Computed values

formula & case & method & atomic spin population (Voronoi partitioning) [electrons] \\
\hline
Si & Ta$_{Si}$, charge 0, spin 1/2, about D2d symmetry, nucleus: Si with 4 Si at 2.35 to 2.36 Å, 7.71 Å from the atom with the most spin, mean of 8 alike & PBEsol on HSE06 geometries & 0.002 \\